DFT results

Crystal	Space group	Case	Method	Result
Li₂TlAsS₄	I4̄2m, #121	mercury replacing lithium (Hg_Li), 1 out of 8	r²SCAN	a-axis lattice constant 6.695 Å; unit cell dimension c 8.262 Å; ⟨d_NN⟩ (dopant site, 4-fold coordination) 2.851 Å; change in cell volume per atom 2.072 %
La₁₂In₃Al	P4/mmm, #123	calcium replacing lanthanum (Ca_La) (site 3 of 5), 1 out of 24	r²SCAN	a-axis lattice constant 5.053 Å; unit cell dimension c 20.22 Å; ⟨d_NN⟩ (dopant site, 12-fold coordination) 3.612 Å; change in cell volume per atom 0.081 %
Sn₃GeO₈	Immm, #71	-	r²SCAN	a-axis lattice constant 6.254 Å; unit cell dimension b 6.616 Å; unit cell dimension c 6.634 Å
Ta₁₅Nb	Cmmm, #65	titanium replacing tantalum (Ti_Ta) (site 2 of 7), 1 out of 45	r²SCAN	a-axis lattice constant 6.639 Å; unit cell dimension b 9.306 Å; unit cell dimension c 9.350 Å; ⟨d_NN⟩ (dopant site, 8-fold coordination) 2.877 Å; change in cell volume per atom -0.132 %
orthorhombic strontium tin oxide	Pnma, #62	potassium replacing strontium (K_Sr), 1 out of 8	r²SCAN	a-axis lattice constant 5.729 Å; unit cell dimension b 8.097 Å; unit cell dimension c 5.738 Å; ⟨d_NN⟩ (dopant site, 8-fold coordination) 2.822 Å; change in cell volume per atom 0.403 %
FeCo2Ga	Fm-3m	Hf substituting for Ga, 25% Hf	PBEsol	a-axis lattice constant 5.736 Å; ⟨d_NN⟩ (dopant site, 8-fold coordination) 2.534 Å; change in cell volume per atom 4.082 %
Zr₆IrSe₂	P6̄2m, #189	-	r²SCAN	a-axis lattice constant 7.561 Å; unit cell dimension c 3.644 Å; density ρ 8.259 g/cm³; mean nearest-neighbor separation 2.788 Å; average nearest-neighbor distance around Se (CN = 9) 2.897 Å
WMoO₆	Pm, #6	chlorine replacing oxygen (Cl_O) (site 1 of 6), 1 out of 24	r2SCAN+rVV10	a-axis lattice constant 4.015 Å; unit cell dimension b 3.706 Å; unit cell dimension c 7.115 Å; ⟨d_NN⟩ (dopant site, 2-fold coordination) 2.396 Å; change in cell volume per atom 4.220 %
LiAgGa₂S₄	I4̄2m, #121	tin replacing gallium (Sn_Ga), 1 out of 8	r²SCAN	a-axis lattice constant 5.342 Å; unit cell dimension c 11.83 Å; ⟨d_NN⟩ (dopant site, 4-fold coordination) 2.557 Å; change in cell volume per atom 2.640 %
Cu₂HfS₂Se	P1̄, #2	phosphorus replacing selenium (P_Se), 1 out of 4	r²SCAN	a-axis lattice constant 3.746 Å; unit cell dimension b 6.682 Å; unit cell dimension c 9.574 Å; ⟨d_NN⟩ (dopant site, 6-fold coordination) 2.529 Å; change in cell volume per atom -2.111 %
Sc₂Pd₂Sn	P4/mbm, #127	-	r²SCAN	a-axis lattice constant 7.557 Å; unit cell dimension c 3.314 Å; density ρ 7.397 g/cm³; mean nearest-neighbor separation 2.774 Å; minimum interatomic distance 2.726 Å
Ta₂WMoS₈	Imm2, #44	arsenic replacing sulfur (As_S) (site 4 of 4), 1 out of 16	r2SCAN+D3(BJ)	a-axis lattice constant 3.261 Å; unit cell dimension b 24.42 Å; unit cell dimension c 5.652 Å; ⟨d_NN⟩ (dopant site, 3-fold coordination) 2.538 Å; change in cell volume per atom 0.352 %